First-principles data

Co5 Cu3 Fe2 (No. 156)
functional: DFT-PBEsol
net spin moment: 1.2 μB per atom